First-principles data

Task: estimate the HSEsol result for a 2D slab of Sn2H (H → Cl in the outermost H layer) (remark: doubtful: the step to a band edge, which was taken from another method's bands, may not hold here).
Answer: theoretical E_gap 0.00 eV

Q: What does HSE06@PBE give for triclinic CaGe2O5?
A: The theoretical E_gap is 4.51 eV.